First-principles data

tantalum nitride (TaN) (space group P-62m, no. 189), point defect Fe_N by optB86b-vdW on r²SCAN geometries (remark: not checked against measurements; may not be converged with the cell's size) -> solution energy (against bulk Fe and N2) 6.31 eV
magnesium oxide (MgO) (space group Fm-3m, no. 225), point defect Li_Mg, charge state -1 by r²SCAN -> Bader charge of O (mean over 6 atoms 2.2 Å from the defect's centre) -1.66 e, Bader charge of Mg (mean over 9 atoms 2.9 Å from the defect's centre) 1.67 e, Bader charge of Mg (mean over 2 atoms 4.2 Å from the defect's centre) 1.66 e